DFT results

rev-vdW-DF2 with spin-orbit coupling predicts that 5L-WS2 in the AbA/CaC/AbA/CaC/AbA configuration (sites lettered from the bottom, anions in capitals) (remark: not checked against measurements) has a ΔV (electrostatic potential averaged over atomic sites, layer 2 − layer 1, counted from the bottom) of 67.9 mV, a ΔV (electrostatic potential averaged over atomic sites, layer 3 − layer 2, counted from the bottom) of -59.1 mV, a ΔV (electrostatic potential averaged over atomic sites, layer 4 − layer 3, counted from the bottom) of 59.1 mV and a ΔV (electrostatic potential averaged over atomic sites, layer 5 − layer 4, counted from the bottom) of -67.9 mV.

LDA gives a 4-layer MoS2 slab with stacking order AbA BcB CaC AbA (sites lettered from the bottom, anions in capitals) (remark: not checked against measurements) a ΔV (electrostatic potential averaged over atomic sites, layer 2 − layer 1, counted from the bottom) of -68.5 mV, a ΔV (electrostatic potential averaged over atomic sites, layer 3 − layer 2, counted from the bottom) of -83.1 mV and a ΔV (electrostatic potential averaged over atomic sites, layer 4 − layer 3, counted from the bottom) of -96.4 mV.

r²SCAN+rVV10 predicts that a 5-layer stack of WSe2 in AbA CaC AbA BcB CbC stacking (sites lettered from the bottom, anions in capitals) (remark: not checked against measurements) has a ΔV (electrostatic potential averaged over atomic sites, layer 2 − layer 1, counted from the bottom) of 53.5 mV, an electron transfer into layer 2 from the underlying layer 1 of -1.50 ×10¹² cm⁻², a ΔV (electrostatic potential averaged over atomic sites, layer 3 − layer 2, counted from the bottom) of -47.4 mV, an electron transfer into layer 3 from the underlying layer 2 of 1.46 ×10¹² cm⁻², a ΔV (electrostatic potential averaged over atomic sites, layer 4 − layer 3, counted from the bottom) of -48.4 mV and an electron transfer into layer 4 from the underlying layer 3 of 1.44 ×10¹² cm⁻².